Simulation summary

Task: estimate the r2SCAN + harmonic transition-state theory result for a regular Hf-O bond near the interface of HfO2 on GaAs(110) (1.8 Å into the amorphous HfO2 from interface 1, the upper (110) face of GaAs against HfO2, total charge 0, reaction: Hf-O + H2 → Hf-H + H-O) (remark: one path at one site in one model; the products have a lower arrangement; only H's modes are counted; no tunnelling; not checked against measurements).
Answer: hydrogen-to-deuterium isotope effect on the backward reaction rate at 125 °C 3.8 and hydrogen-to-deuterium isotope effect on the backward reaction rate at 400 °C 2.4

Task: estimate the r2SCAN + harmonic transition-state theory result for a near-interface Ge dangling bond with three Ge back-bonds at Al$_{2}$O$_{3}$/Ge(001) (0.7 Å into the Ge from interface 1, the upper (001) face of Ge against Al2O3, total charge 0, reaction: Ge-H + H′2 → Ge-H′ + HH′) (remark: one path at one site in one model; an end point may not be fully relaxed; more than one step, with one saddle converged; HSE06 and r2SCAN have different tops; only H's modes are counted; no tunnelling; not checked against measurements).
Answer: hydrogen-to-deuterium isotope effect on the backward reaction rate at 125 °C 3.0 and hydrogen-to-deuterium isotope effect on the backward reaction rate at 400 °C 2.4

Task: estimate the r2SCAN + harmonic transition-state theory result for a near-interface Si-O bond in nitrided SiO$_{2}$ on Si(001) (0.9 Å into the amorphous SiO2 from interface 1, total charge 0, reaction: among the atoms of Si-O + H2O, a step that breaks O-H and forms Si-O and O-H) (remark: one path at one site in one model; a more direct path may be much lower; a higher saddle may be missing; only H's modes are counted, with one too many at the saddle; no tunnelling; not checked against measurements).
Answer: hydrogen-to-deuterium isotope effect on the backward reaction rate at 125 °C 1.0 and hydrogen-to-deuterium isotope effect on the backward reaction rate at 400 °C 1.0

Task: estimate the r2SCAN + harmonic transition-state theory result for a vacant O site near the interface of La-doped HfO$_{2}$/SiO$_{2}$ on Si(001) (4.8 Å into the amorphous HfO2 from interface 2, the first interface of SiO2 with HfO2, total charge 0, reaction: the O vacancy + H2 → 2 H on its cations) (remark: one path at one site in one model; only H's modes are counted; no tunnelling; not checked against measurements).
Answer: hydrogen-to-deuterium isotope effect on the backward reaction rate at 125 °C 1.4 and hydrogen-to-deuterium isotope effect on the backward reaction rate at 400 °C 1.4

Q: What does r2SCAN+rVV10 + harmonic transition-state theory give for a vacant O site near the amorphous Al$_{2}$O$_{3}$/monolayer MoS$_{2}$ interface (6.2 Å into the amorphous Al2O3 from interface 1, total charge 0, reaction: the O vacancy + H2 → 2 H on its cations) (remark: one path at one site in one model; may include a change elsewhere in the stack; the H2 is bound to the site; more than one step, with one saddle converged; only H's modes are counted; no tunnelling; not checked against measurements)?
A: The hydrogen-to-deuterium isotope effect on the backward reaction rate at 125 °C is 1.4 and the hydrogen-to-deuterium isotope effect on the backward reaction rate at 400 °C is 1.4.

Task: estimate the r2SCAN + harmonic transition-state theory result for a Si dangling bond (backed by three O) near the interface of SiO2 on Si0.5Ge0.5(001) strained to Si (3.6 Å into the amorphous SiO2 from interface 2, total charge 0, reaction: Si-Cl + H2O → Si-OH + HCl) (remark: one path at one site in one model; only H's modes are counted, with one too many at the saddle; no tunnelling; not checked against measurements).
Answer: hydrogen-to-deuterium isotope effect on the backward reaction rate at 125 °C 0.4 and hydrogen-to-deuterium isotope effect on the backward reaction rate at 400 °C 0.6

Q: What does r2SCAN + harmonic transition-state theory give for near-interface N vacancy in Al$_{2}$SiO$_{5}$/GaN(0001) (4.1 Å into the GaN from interface 1, the Ga face, (0001), of GaN against Al2SiO5, total charge +1, reaction: the N vacancy + H2 → 2 H on its cations) (remark: one path at one site in one model; the H2 is bound to the site; more than one step, with one saddle converged; only H's modes are counted; no tunnelling; not checked against measurements)?
A: The hydrogen-to-deuterium isotope effect on the backward reaction rate at 125 °C is 1.2 and the hydrogen-to-deuterium isotope effect on the backward reaction rate at 400 °C is 1.2.

Q: What does r2SCAN + harmonic transition-state theory give for a C₃≡Si• centre near the nitrided SiO$_{2}$/4H-SiC interfaces on the polar faces (0.7 Å into the 4H-SiC from interface 1, the Si face, (0001), of 4H-SiC against nitrided SiO2, total charge 0, reaction: Si• + NH3 → Si-NH2 + H) (remark: one path at one site in one model; the bonds that change differ from those named; only H's modes are counted; no tunnelling; not checked against measurements)?
A: The hydrogen-to-deuterium isotope effect on the backward reaction rate at 125 °C is 1.1 and the hydrogen-to-deuterium isotope effect on the backward reaction rate at 400 °C is 1.3.